DFT results

GGA-PBEsol predicts that SnTa₂O₆(010) [C2/m] (7.7-Å-thick slab) has a CBM depth below vacuum of 3.13 eV.
rVV10 gives a sheet of SnVS₄ [C2/m] (2 monolayers) a density of electronic states g(E) within roughly 0.2 eV on either side of the Fermi level of 0.384 states/eV per atom, a spin polarization P close to the Fermi level of 68.49 % and a maximum atom-resolved spin moment of 0.730 μB.
PBEsol+DMFT predicts that a neutral N vacancy in CrZrCN [R3m] (28-atom cell) (remark: not the ground state) has a largest long-lived d-shell local moment in the paramagnetic state of 2.515 μB and a maximum equal-time d-shell moment of 2.902 μB.
r²SCAN predicts that neutral Sn on the Ge site (Sn_Ge) in SnNiSrGe₂ [I4mm] (cell size N_atoms = 25) has a largest displacement magnitude among host-lattice atoms of 0.136 Å.
PET-OMAD-S (machine-learned potential) predicts that AuK₂Rb₂Br₂Cl [P2/m] has a transverse elastic wave velocity in the polycrystal of 1.406 km s⁻¹ and a ΘD (elastic) of 140.1 K.
r²SCAN gives NiPt₅Fe₄ [P4/mmm] a unit cell dimension a of 2.726 Å and a lattice parameter c of 18.49 Å.
DSH predicts that chalcopyrite GaAgSe₂ has a theoretical max. energy gap near EF of 1.836 eV and a theoretical E_LUMO − E_HOMO of 1.836 eV. In the lab, it shows a band gap of 1.8 eV.
r²SCAN predicts that Ga on the Pb site (Ga_Pb) in Pb₃La₅S [P6₃/mcm] (substitution level 1/12) has a substitutional energy of 0.86 eV.
r2SCAN+rVV10 predicts that PbClI(100) [P4/nmm] (7.1-Å-thick slab) has a surface energy γ of 0.30 J/m².
PBEsol+SOC gives the (110) surface of CrRh4 [I4/m] (4.2 Å film) a density of electronic states g(E) within roughly 0.2 eV on either side of the Fermi level of 1.880 states/eV per atom, a maximum atom-resolved spin moment of 2.092 μB and a maximum magnitude of the site-projected orbital moment of 0.038 μB.
HSE gives In3AlN3As [Pm] a density of electronic states g(E) within roughly 0.4 eV on either side of the Fermi level of 0.114 states/eV per atom.
r2SCAN+rVV10 predicts that BiMnSe₂Br(001) [Pnma] (12.7-Å-thick slab) (remark: not the ground state) has a CBM depth below vacuum of 3.99 eV.